Ni8CuAu2 (space group C2/m) by PET-OMat-S (machine-learned potential) => arithmetic mean of the Voigt and Reuss shear moduli 62.53 GPa, Young's modulus E in the Hill approximation 168.3 GPa, highest phonon frequency at q = 0 for the cell used in the calculation 254.3 cm⁻¹, mixing energy relative to Ni8Cu3 and Ni8Au3 in the C2/m structure -5.446 meV/atom, ν_VRH 0.346, vL (polycrystal) 4.804 km s⁻¹
ordered MgAl1.5Ga0.5O4 (space group R-3m, #166) by r2SCAN meta-GGA => arithmetic mean of the Voigt and Reuss shear moduli 102.5 GPa, Young's modulus E in the Hill approximation 262.5 GPa, mixing energy relative to MgAl2O4 and MgGa2O4 in the Fd-3m structure 6.339 meV/atom, ν_VRH 0.281, vL (polycrystal) 9.149 km s⁻¹, polycrystalline transverse sound velocity 5.051 km s⁻¹